Simulation summary

Calculations on orthorhombic WNbSi [Pmmn] with SCAN yield a N(E) within ~0.2 eV of EF of 0.468 states/eV per atom.